First-principles data

Crystal, Symmetry, Case, Method, Remark, Result
In4NPAs2, Pmm2, "Sb substituting for P, 1 in 4", r2SCANh, -, calculated gap between filled and empty levels 0.000 eV
Ge4Si3, Cm, "neutral Si-site vacancy (VSi) (site 4 of 6), periodic cell with 42 atoms", GFN1-xTB (tight binding), -, calculated gap between filled and empty levels 0.000 eV
Cd8S5SeTe2, Pmm2, "As incorporated on the Te sublattice (AsTe), on 1 of 4 sublattice sites", HISS, -, calculated gap between filled and empty levels 0.000 eV
Si3Ge2Sn, Pm, "neutral Sn-site vacancy (VSn) (next to 1 Ge and 3 Si), periodic cell with 24 atoms", DFT-LDA, -, calculated gap between filled and empty levels 0.000 eV
Hg3SSe2, Cm, "Cd substituting for Hg (next to 1 S and 3 Se), 1 in 18", HSE06 hybrid DFT, -, calculated gap between filled and empty levels 0.149 eV
ScSbTe, I4/mmm, -, DFT-LDA, -, calculated gap between filled and empty levels 0.000 eV
RhAs3, Im-3, -, DFT-LDA, -, calculated gap between filled and empty levels 0.000 eV
Sn2Ge3STe4, Cm, "Li incorporated on the Ge sublattice (LiGe) (6-fold site), on 1 of 9 sublattice sites", GGA-PBEsol, -, calculated gap between filled and empty levels 0.000 eV; calculated widest gap near the Fermi level 0.410 eV
PbSn4Se5, C2/m, "neutral Pb on the Se site (PbSe) (next to 2 Pb and 4 Sn), periodic cell with 30 atoms", TM, -, calculated gap between filled and empty levels 0.000 eV
Y3RuO6, R-3, -, HSE06 hybrid DFT, -, calculated gap between filled and empty levels 2.141 eV; largest spin moment on one atom 1.677 μB
MgYHgTl, F-43m, -, r2SCAN-L, -, calculated gap between filled and empty levels 0.000 eV
In2GeTe, I-42d, "Sn incorporated on the Ge sublattice (SnGe), on 1 of 8 sublattice sites", GGA-PBEsol, -, calculated gap between filled and empty levels 0.000 eV
MgC2, P4_2/mnm, "Ag incorporated on the Mg sublattice (AgMg), on 1 of 16 sublattice sites", HSE06 hybrid DFT, -, calculated gap between filled and empty levels 1.542 eV; net spin moment of the cell 1 μB; largest spin moment on one atom 0.409 μB
chalcopyrite CuGaSe2, I-42d, "vanadium incorporated on the Ga sublattice, on 1 of 8 sublattice sites", SOGGA, -, calculated gap between filled and empty levels 0.130 eV
MgCd7Te8, Cm, "Cl incorporated on the Te sublattice (ClTe) (site 3 of 8), on 1 of 24 sublattice sites", GGA-PBEsol, -, calculated gap between filled and empty levels 0.000 eV
zinc-blende HgSe, F-43m, "Zr substituting for Hg, 1 in 16", HSE06 hybrid DFT, -, calculated gap between filled and empty levels 0.000 eV
Ga4AlAsSb4, Imm2, "neutral As on the Ga site (AsGa) (site 3 of 4), periodic cell with 50 atoms", AM05, -, calculated gap between filled and empty levels 0.000 eV
FrNa2P, Pmmn, "neutral Fr-site vacancy (VFr), periodic cell with 32 atoms", GGA-PBEsol, "doubtful: the moment doesn't fit the electron count, so bands are partly filled on this k-mesh", calculated gap between filled and empty levels 0.000 eV
thortveitite-type Sc2Ge2O7, -, "vanadium incorporated on the Ge sublattice, 25% V substitution", MS1, -, calculated gap between filled and empty levels 1.067 eV
Sn7SiGe8, P1, "As incorporated on the Ge sublattice (AsGe) (site 2 of 8), on 1 of 16 sublattice sites", N12, -, calculated gap between filled and empty levels 0.000 eV
SnGe5, P3m1, "neutral Ge-site vacancy (VGe) (site 7 of 10), periodic cell with 48 atoms", HISS, "doubtful: the moment doesn't fit the electron count, so bands are partly filled on this k-mesh", calculated gap between filled and empty levels 0.000 eV; net spin moment of the cell 1 μB; largest spin moment on one atom 0.097 μB
K2InBiBr6, R3, "Cd incorporated on the In sublattice (CdIn), on 1 of 4 sublattice sites", mTASK, -, calculated gap between filled and empty levels 0.000 eV
zinc-blende GaP, F-43m, "Ta substituting for Ga, 1 in 16", HSE06 hybrid DFT, -, calculated gap between filled and empty levels 1.175 eV; net spin moment of the cell 2 μB; largest spin moment on one atom 1.134 μB
Ga8P2As3Sb3, Pm, "Sn incorporated on the Ga sublattice (SnGa) (site 1 of 8), on 1 of 16 sublattice sites", GGA-PBEsol, -, calculated gap between filled and empty levels 0.000 eV
Ga6AsSb5, R3, "Pb incorporated on the Ga sublattice (PbGa) (site 4 of 4), on 1 of 12 sublattice sites", r2SCAN meta-GGA, -, calculated gap between filled and empty levels 0.000 eV
CuInSi2O6, R3, -, B3PW91, -, calculated gap between filled and empty levels 2.352 eV
CaInCl3, Cmcm, "Pb incorporated on the In sublattice (PbIn), on 1 of 6 sublattice sites", DD-RSH-CAM, -, calculated gap between filled and empty levels 2.340 eV; net spin moment of the cell 1 μB; largest spin moment on one atom 0.291 μB
LiSn7Se8, I4/mmm, far pair, DFT-LDA, -, calculated gap between filled and empty levels 0.000 eV
CsNa2P, Pmmn, "Sr substituting for Cs, 1 in 8", GGA-PBEsol, -, calculated gap between filled and empty levels 0.000 eV
CsIn3, F222, "Pb incorporated on the In sublattice (PbIn) (6-fold site), on 1 of 18 sublattice sites", HSE06 hybrid DFT, -, calculated gap between filled and empty levels 0.000 eV
perovskite KNiF3, Pm-3m, "neutral K vacancy, 40-atom cell", r2SCAN meta-GGA, -, calculated gap between filled and empty levels 0.000 eV
ZrPt2S2Se4, Cm, "Sb substituting for S (next to 1 Pt and 2 Zr), 25% Sb", LDA+SOC, -, calculated gap between filled and empty levels 0.000 eV